Task: estimate the DD-RSH-CAM result for Mg_i in rutile TiO2 (remark: a lower state may be missing; this method missed its lab check on levels).
Answer: emission linewidth at 300 K for hole capture by the +1 charge state 0.75 eV

Task: estimate the DFT-HSE06 result for B_N in AlN.
Answer: emission linewidth at 300 K for hole capture by the -1 charge state 0.58 eV

Task: estimate the DFT-HSE06 result for interstitial K in α-Al2O3 [R-3c] (remark: a lower state may be missing; the carriers may be the host's own; this method missed its lab check on levels).
Answer: emission linewidth at 300 K for hole capture by the 0 charge state 0.83 eV

Task: estimate the DFT-HSE06 result for F_O in cubic Sc2O3 [Ia-3] (remark: a charge may not be stable; this method missed its lab check on levels).
Answer: emission linewidth at 300 K for hole capture by the 0 charge state 0.69 eV

Task: estimate the DD-RSH-CAM result for Zn_Si in 3C-SiC (remark: a charge may not be stable).
Answer: emission FWHM at 300 K for electron capture in charge state 0 0.37 eV

Task: estimate the DFT-HSE06 result for Ta_i in AlSb (remark: a lower state may be missing; this method missed its lab check on levels).
Answer: emission linewidth at 300 K for hole capture by the 0 charge state 0.21 eV

Q: What does DD-RSH-CAM give for Cu_i in rutile SnO2 (remark: a lower state may be missing; the carriers may be the host's own; a charge may not be stable; this method missed its lab check on levels)?
A: The emission FWHM at 300 K for electron capture in charge state +3 is 0.73 eV.